Simulation summary

calcium aluminum tungsten oxide Ca4Al6WO16 (space group #82) by r²SCAN shifted to the HSE06 gap => static refractive index n(0) 1.63, electronic contribution to the dielectric constant 2.64, refractive index at 589 nm 1.64, birefringence in the long-wavelength limit 0.001, double refraction for 589 nm light 0.001, reciprocal dispersive power 50
Ta-Nb-Pd compound TaNbPd (space group #107) by r²SCAN => atomic volume 16.8 Å³ per atom
yttrium nickel palladium oxide Y2NiPdO6 (space group #12) by r²SCAN+U => dNN(Ni–O) 1.99 Å, dNN(Pd–O) 1.99 Å, dNN(Y–O) 2.22 Å
Pd-Cu-Bi compound Pd8Cu2Bi (space group #12) by r²SCAN => DOS at the Fermi level (SOC included) 0.59 per eV per atom
Y-Mg-Ru compound YMgRu (space group #189) by r²SCAN => CIE L* 83, color coordinate a* 1, yellowness (b*) 0.00, CIELAB chroma C* 1
C5H8N2O3 (space group #4) by r²SCAN+rVV10 => E_hull 165 meV atom⁻¹, cohesive energy 4.65 eV/atom, crystal density 1.64 g/cm³
thallium mercury palladium bromide TlHg2PdBr8 (space group #2) by r²SCAN+rVV10 => in-plane conduction-band effective mass 2.1 m_0, electron DOS effective mass 6.5 m_0, effective DOS Nc (T = 300 K) 4.1e+20 cm^-3, spacing of the two lowest conduction bands in the spin channel of the CBM 0.66 eV, hole effective mass mh* 3.8 m_0, in-plane hole mass 3.3 m_0
Ti4InBi (space group Cmmm) by r²SCAN => net magnetization 0.00 μB per atom
Ti-Rh-Ir-Ga compound Ti3Rh2IrGa3 (space group #189) by r²SCAN => bulk elastic modulus 185 GPa
Y4TeSe2S (space group #10) by r²SCAN => C44 59.9 GPa, C55 57.2 GPa, C66 36.7 GPa, C15 -26.2 GPa, C25 27.0 GPa, C35 1.3 GPa
lanthanum tantalum oxide La6TaO12 (space group #148) by r²SCAN => Js 0.038 T, DOS spin polarization at EF -99 %
PdSe2Cl6 (space group #15) by r²SCAN+rVV10 => mh* (∥ b) 5.0 m_0, mh* (∥ c) 5.6 m_0, hole effective mass perpendicular to the bc plane 22 m_0
La3Ga4Al4 (space group Immm) by r²SCAN => shear elastic modulus 52.8 GPa, modulus of elasticity in tension 128 GPa, Poisson's ratio 0.21, crystal density 5.40 g/cm³, bulk modulus 72.3 GPa, universal anisotropic index 0.27
La-Pd-Zn compound La2PdZn3 (space group #25) by r²SCAN (remark: metallic, and in good metals electrons carry most of the heat) => bulk-to-shear modulus ratio 3.72, vl 3.52 km/s, shear-wave speed cs 1.56 km/s, vm 1.77 km/s, Debye temperature 186 K, minimum lattice thermal conductivity 0.46 W m⁻¹ K⁻¹
strontium yttrium plutonium oxide SrYPuO6 (space group #163) by r²SCAN => formation enthalpy -3.03 eV/atom
barium palladium hydride Ba2PdH6 (space group #64) by r²SCAN => average Bader volume per Ba atom 26.2 Å^3, average Bader volume per Pd atom 20.7 Å^3, average Bader volume per H atom 9.4 Å^3
V6C2N (space group #162) by r²SCAN => imaginary part of the interband dielectric function at 0.5 eV 51, imaginary part of the interband dielectric function at 0.75 eV 44, imaginary part of the interband dielectric function at 1 eV 38, imaginary part of the interband dielectric function at 1.25 eV 34, imaginary part of the interband dielectric function at 1.5 eV 31, imaginary part of the interband dielectric function at 2 eV 30
rock salt vanadium carbide (space group #225) by r²SCAN => imaginary part of the interband dielectric function at 3 eV 15, imaginary part of the interband dielectric function at 5 eV 15
Al2SeS2 (space group #12) by r²SCAN+rVV10 => shear elastic modulus 20.3 GPa, modulus of elasticity in tension 50.8 GPa, Poisson's ratio 0.25, crystal density 3.08 g/cm³, bulk modulus 23.4 GPa, universal anisotropic index 7.7
YNiAuIn (space group F-43m) by r²SCAN => imaginary part of the interband dielectric function at 3 eV 6.8, imaginary part of the interband dielectric function at 5 eV 9.0
Ba-Rh-Au-Zn compound Ba2RhAuZn6 (space group #225) by r²SCAN => density of states at the Fermi energy 0.40 per eV per atom
Na-Zn compound NaZn5 (space group #191) by r²SCAN => imaginary part of the interband dielectric function at 3 eV 13, imaginary part of the interband dielectric function at 5 eV 2.5
Nb-Rh compound NbRh5 (space group #65) by r²SCAN => dNN(Nb–Rh) 2.68 Å, shortest Rh–Rh bond length 2.69 Å
yttrium cobalt nickel germanide YCoNiGe2 (space group #119) by r²SCAN (remark: metallic, and in good metals electrons carry most of the heat) => bulk-to-shear modulus ratio 1.75, vl 5.51 km/s, shear-wave speed cs 3.14 km/s, vm 3.49 km/s, Debye temperature 413 K, minimum lattice thermal conductivity 1.0 W m⁻¹ K⁻¹